{"compound": "3C-SiC", "space_group": "F-43m", "system": "Ni on Si's site, charge -1, 3 unpaired electrons, no free-carrier scattering, 1e20 defects/cm³", "method": "HSE06 (partly with r2SCAN force constants) + T-matrix and Boltzmann transport", "remark": "the same calculation in r2SCAN missed its lab check on dopants that give free carriers; the defect's scattering is probably a little low; leaves out scattering by the defect's spin or reorientation; from a small supercell, whose images affect the defect strongly", "mode-averaged phonon-defect scattering rate at ν = 2 THz [ns⁻¹]": 0.15, "mode-averaged phonon-defect scattering rate at ν = 3 THz [ns⁻¹]": 1.1, "mode-averaged phonon-defect scattering rate at ν = 4 THz [ns⁻¹]": 6.1, "mode-averaged phonon-defect scattering rate at ν = 6 THz [ns⁻¹]": 260, "mode-averaged phonon-defect scattering rate at ν = 8 THz [ns⁻¹]": 93, "mode-averaged phonon-defect scattering rate at ν = 12 THz [ns⁻¹]": 79}